DFT results

Compound  Symmetry  System  Functional  Remark  ΔE_sub [eV]
Ba₂Pd₃Ga₄Sn  C222, #21  Sr replacing Ba (Sr_{Ba}), site fraction 1/6  AM05  doubtful: it includes the strain energy of another functional's geometry  -0.09
Pt₂BiSe₃  R-3m, #166  Pb replacing Bi (Pb_{Bi}), site fraction 1/4  rVV10  -  -0.36
tetradymite-type Bi₂Te₂Se  -  Zr replacing Bi (Zr_{Bi}), site fraction 1/14  HSE06+D3(BJ)  doubtful: it includes the strain energy of another functional's geometry  -1.80
BaW₄O₁₂  Im-3m, #229  Sn replacing W (Sn_{W}), site fraction 1/8  GGA-PBEsol  doubtful  2.82
TaS₂  R-3m, #166  Na replacing Ta (Na_{Ta}), site fraction 1/8  MACE-MPA-0 (machine-learned potential)  doubtful: it includes the strain energy of another functional's geometry  2.56
VRu₂Si  P4/mmm, #123  Mo replacing vanadium (Mo_{V}), site fraction 1/8  r²SCAN+rVV10  doubtful  1.95
MgScPt  P31m, #157  In replacing Mg (In_{Mg}), site fraction 1/9  GGA-PBEsol  -  -0.21
Y4SiAs2Se  I-4m2  P substituting for As (site 2 of 2), 1 in 8  mBEEF  doubtful: it includes the strain energy of another functional's geometry  -0.20